CsRaBiTeO6 (R-3m) by DFT (PBEsol) => formation energy -1.66 eV per atom
Al1 Cl4 In1 (P2₁/c, no. 14) by r2SCAN meta-GGA => formation energy -1.57 eV per atom
Cd1 Co3 N1 (Pm-3m, no. 221) by r2SCAN meta-GGA => formation energy 0.07 eV per atom
Br4 I1 Pb2 Rb1 (I4/mcm, no. 140) by vdW-DF3-opt2 => formation energy -1.08 eV per atom
Al7 Cu16 In8 S32 Sb1 (P-4, no. 81) by r²SCANh => formation energy -0.79 eV per atom
As8 Pd3 Pt1 (R-3, no. 148) by r²SCAN+rVV10 => formation energy -0.42 eV per atom
Hg1 Se24 Sn12 (R-3, no. 148) by r²SCAN+rVV10 => formation energy -0.40 eV per atom
alpha-B₂O₃ by PBE0 => formation energy -2.47 eV per atom; vs expt.: formation enthalpy -1272.8 kJ/mol (hexagonal, 298 K)